DFT results

## SiMe3(NHSiMe3) adsorbed on bare cubic TaN(100), distorted, coverage 0.65 × 10¹⁴ cm⁻², molecular state
rev-vdW-DF2 results
remark: the thin slab distorts; the surface is metastable, as it has a lower form; at best metastable, as a reacted form is lower in r2SCAN+rVV10
shortest bond from adsorbate N to surface Ta: 2.50 Å